F6 Hg1 Pd1 (#148), (01-15) surface plane by r2SCAN+rVV10 (remark: a learned potential puts a cut that couldn't be used 0.15 J/m² lower) → semilocal IP 9.04 eV, E<sub>vac</sub> − E<sub>CBM</sub> (semilocal DFT) 6.93 eV